Calculated properties

Q: What does r2SCAN+rVV10 give for an N atom (bonded to H and 2 Si) of gaseous disilazane (isolated molecule)?
A: The bond length N-H is 1.01 Å and the bond length N-Si is 1.72 Å.

Q: What does CCSD(T)//ωB97X-D3(BJ) give for gaseous TiF2(OH)2 (name: difluorodihydroxotitanium) (remark: not checked against measurements; a large triples correction)?
A: The anion vertical detachment energy is 1.86 eV.

Task: estimate the r2SCAN+rVV10 result for the band of the O-H stretch of hydrogen-bonded OH bonded to Si (the 2nd highest in wavenumber of 3 such; one mode per cell) at the reacting site after the step O-H* + Si(nPr)(OMe)3 → O-Si(nPr)(OMe)2* + MeOH on OH-terminated α-cristobalite SiO<sub>2</sub>(101) with 4.9 single Si-OH groups per nm² (1.6 nm² cell) (remark: such values missed their lab check in r2SCAN+rVV10; the product may have lower forms).
Answer: harmonic wavenumber 3547 cm-1 and harmonic wavenumber with D in place of H 2587 cm-1

Task: estimate the CCSD(T)//ωB97X-D3(BJ) result for the gas-phase dissociative ionization e⁻ + InMe2(SiH3) → InMe2 + SiH3⁺ + 2 e⁻ (remark: not checked against measurements).
Answer: thermochemical threshold energy at 0 K 10.76 eV

Q: What does r2SCAN meta-GGA give for La on Si's site in a stack of amorphous SiO<sub>2</sub> between Ru(0001) electrodes with 1.1 more O per nm² (8.6 Å from the electrode's outer plane at interface 1, in the amorphous SiO2, at a site bonded to 4 O, 10.5×10¹³ per cm²) (remark: one site in one model; a lone defect's would differ; not checked against measurements)?
A: The formation energy at the electrode's Fermi level (against double hcp La and Si) is 0.38 eV.

Q: What does ωB97X-D3(BJ) give for gaseous SiF(OCH3)2(CH2CH2CH3)?
A: The dipole moment is 1.25 D.

Q: What does r2SCAN+rVV10//rev-vdW-DF2 give for cyclo[C(CHC)CCHCHCH]_ad → CCHCHCHCCHC_ad on the (211) surface of Rh (remark: the same calculation in rev-vdW-DF2 missed its lab check; the slab's lower magnetic state isn't used)?
A: The activation barrier from the adsorbed reactant is 1.06 eV.

Q: What does HSE06 on r2SCAN geometries give for an O atom (bonded to 1 In, 1 Ga and 1 Zn at 1.83 to 2.04 Å) in low-density amorphous InGaZnO<sub>4</sub> (4.75 g/cm³) (defect-free, quenched sample 2) (remark: such values missed their lab check; a learned potential made the glass)?
A: The quadrupole coupling C_Q of ¹⁷O is 5.49 MHz.

Q: What does rev-vdW-DF2 give for the reaction CH3CHCH* → CH3CCH* + H* on Mo(110) (remark: this method missed its lab check; no saddle, as the path falls straight to the products; the top lies below the separated reactants or products)?
A: The energy of the proposed path's top above the adsorbed reactant is -0.05 eV.

Q: What does rev-vdW-DF2 give for solid CCl3F3Si (SMILES FC(F)(F)[Si](Cl)(Cl)Cl) (molecular crystal, space group C2/m, 2 formula units per primitive cell) (remark: this method missed its lab check on differences between like compounds)?
A: The change in zero-point energy on sublimation is -1.6 kJ/mol.

Task: estimate the harmonic transition-state theory on RPBE//rev-vdW-DF2 result for the surface reaction H<sub>2</sub>O(ads) + Cl(ads) → HCl(ads) + OH(ads) on Si-terminated PtSi(011) (lattice parameters b < a < c) (remark: a lower minimum lies just before the saddle).
Answer: log10 of the forward rate constant in s⁻¹ (200 °C, per site at unit coverages) 10.3, log10 of the forward rate constant in s⁻¹ (300 °C, per site at unit coverages) 10.7 and log10 of the forward rate constant in s⁻¹ (400 °C, per site at unit coverages) 10.9

Q: What does HSE06 on r2SCAN+rVV10 geometries give for a free-standing (001) film of 8 cation layers cut from non-polar orthorhombic (Pbcn) Hf0.5Zr0.5O2 (indexed on a 5.0 × 5.7 × 5.2 Å cell, Hf and Zr in alternate planes, bare) (remark: not checked against measurements)?
A: The surface energy (mean of both faces) is 1.58 J/m², the energy relative to the bulk monoclinic (P21/c) phase is 432.5 meV per cation, the energy of the crystal that it was cut from relative to the bulk monoclinic (P21/c) phase is 84.5 meV per cation and the magnitude of the difference between its faces' vacuum levels is 0.00 eV.

Q: What does scalar-relativistic r2SCAN give for an isolated system of one neutral silver atom and one neutral tin atom (lowest electronic state found, relative to the separate atoms) (remark: not checked against measurements)?
A: The interaction energy (2.4 Å apart) is -1.660 eV.

Q: What does r2SCAN+rVV10//rev-vdW-DF2 give for Al(CH3)3F adsorbed on Al-terminated Al3Ta(110) (remark: the same calculation in rev-vdW-DF2 missed its lab check)?
A: The formation energy (against Al(s), CH4(g), HF(g) and H2(g)) is -0.79 eV.

Task: estimate the r2SCAN on r2SCAN+rVV10 geometries result for a Si atom (bonded to 3 H and N) of intact adsorbed SiH3(NEt2) on clean CoSi<sub>2</sub>(111) surface with Si–Co–Si trilayer termination (coverage 0.91 per nm²) (remark: at best metastable, as a reacted form is lower).
Answer: Bader charge of Si (ground state) 2.69 e, Bader charge of Si (with the core hole, counting its charge) 1.85 e and adsorbate's gain of Bader electrons with the core hole (which overstates the charge transfer) 0.45

Q: What does ωB97M-V//r2SCAN+rVV10 give for N<sub>2</sub>H<sub>4</sub> on β-Si<sub>3</sub>N<sub>4</sub>(0001) with surface coverages of 6.0 OH/nm² and 6.0 NH/nm² (coverage 0.67 per nm², intact) (remark: not checked against measurements; the surface is metastable, as it has a lower form)?
A: The adsorption energy (negative if bound) is -0.81 eV.